Crystal & Space group & System & Theory & Remark & Substitution energy [eV] \\
\hline
monoclinic Ge$_{8}$SSe$_{3}$Te$_{4}$ & Pm & P dopant on a Te site (site 4 of 4), 1 of 8 replaced & OFR2 & doubtful: it includes the strain energy of another functional's geometry & 0.57 \\
BaTiBi3 & P63/mmc & Sr substituting for Ba, 1 in 6 & SevenNet-l3i5 (machine-learned potential) & - & 0.42 \\
rhombohedral K$_{3}$Na$_{3}$Nb$_{8}$P$_{5}$O$_{35}$ & R32 & N dopant on an O site (site 6 of 7), 1 of 35 replaced & SevenNet-l3i5 (machine-learned potential) & - & 3.25 \\
tetragonal SnSi$_{2}$Ge$_{3}$ & P$\bar{4}$m2 & C dopant on a Ge site (site 2 of 4), 1 of 12 replaced & hybrid DFT (HSE06) & doubtful: it includes the strain energy of another functional's geometry & 2.10 \\
triclinic MgCd$_{3}$Hg$_{3}$S$_{7}$ & P1 & Ga dopant on a Hg site (site 1 of 3), 1 of 6 replaced & DFT-LDA & doubtful: it includes the strain energy of another functional's geometry & -0.37 \\
Sb2Se2Te & R3m & I substituting for Se (6-fold site), 1 in 14 & DFT-LDA & doubtful: it includes the strain energy of another functional's geometry & 0.43 \\
rhombohedral MgHgS$_{2}$ & R$\bar{3}$m & Sb dopant on a S site, 1 of 14 replaced & DFT (r2SCAN) & - & 2.97 \\
rhombohedral Ti$_{2}$Pt$_{3}$Cu$_{3}$ & R32 & Pd dopant on a Pt site, 1 of 12 replaced & hybrid DFT (HSE06) & doubtful: it includes the strain energy of another functional's geometry & 0.51 \\